First-principles data

* In₂ZrTi (P4mm, No. 99): r2SCAN+rVV10 density of electronic states g(E) within roughly 0.2 eV on either side of the Fermi level 0.822 states/eV per atom, average v_F 3.190 10⁵ m/s
* HfNb₂ (P6̄m2, No. 187): vdW-DF3-opt1 density of electronic states g(E) within roughly 0.2 eV on either side of the Fermi level 1.211 states/eV per atom, average v_F 3.274 10⁵ m/s
* PtSbTe (Pmn2₁, No. 31): mBEEF density of electronic states g(E) within roughly 0.2 eV on either side of the Fermi level 0.500 states/eV per atom
* Mg₂Pd₂Al (Immm, No. 71): r2SCAN-L density of electronic states g(E) within roughly 0.2 eV on either side of the Fermi level 0.381 states/eV per atom
* TiFeNiAl (F4̄3m, No. 216): mBEEF density of electronic states g(E) within roughly 0.2 eV on either side of the Fermi level 0.354 states/eV per atom, average v_F 3.705 10⁵ m/s, spin polarization ratio near the Fermi energy 91.11 %, largest on-site spin moment 1.113 μ_B
* NiAs-type IrSn (P63/mmc), at 3 GPa: GAM density of electronic states g(E) within roughly 0.2 eV on either side of the Fermi level 0.390 states/eV per atom, average v_F 7.797 10⁵ m/s
* Mn₂Fe₃ (Fmmm, No. 69), at 12 GPa: GGA-PBEsol density of electronic states g(E) within roughly 0.2 eV on either side of the Fermi level 1.326 states/eV per atom, spin polarization ratio near the Fermi energy 39.61 %, largest on-site spin moment 2.142 μ_B
* ScCu₂Zn (Fm3̄m, No. 225): GGA-PBEsol density of electronic states g(E) within roughly 0.2 eV on either side of the Fermi level 0.599 states/eV per atom, average v_F 4.972 10⁵ m/s, Drude plasma energy ħω_p averaged over directions 5.553 eV, ρ_0λ averaged over transport directions 8.885 10⁻¹⁶ Ω m²
* cubic perovskite BaFeO₃, at 1.5 GPa: r2SCAN meta-GGA density of electronic states g(E) within roughly 0.2 eV on either side of the Fermi level 0.123 states/eV per atom, spin polarization ratio near the Fermi energy 73.76 %, largest on-site spin moment 3.392 μ_B
* CaCd₃ (Pm3̄m, No. 221), on the lattice of CaIn3: PBEsol+D3(BJ) density of electronic states g(E) within roughly 0.2 eV on either side of the Fermi level 0.547 states/eV per atom, average v_F 8.104 10⁵ m/s
* Hf₂RhNiCu₂Al₂ (P4̄m2, No. 115): HSE12s density of electronic states g(E) within roughly 0.2 eV on either side of the Fermi level 0.431 states/eV per atom
* BaPtCd3 (I4mm): BLYP density of electronic states g(E) within roughly 0.2 eV on either side of the Fermi level 0.450 states/eV per atom, shear modulus (VRH average) 18.45 GPa, Hill-averaged Young's modulus 49.36 GPa, C11 73.88 GPa, C12 35.75 GPa, C13 42.40 GPa